formula & space group & method & density of states within about 0.4 eV of the Fermi level [states/eV per atom] \\
\hline
TiNbAl3Pt3 & Pmm2 & DFT-LDA & 0.662 \\